Simulation summary

strontium cadmium fluoride SrCd2F6 (No. 162) by B3LYP+SOC → calculated minimum direct energy gap 6.629 eV